hexagonal BaRh3Sn2 [No. 191]; DFT-r2SCAN; shear modulus μ: 61 GPa; Young's modulus E: 155 GPa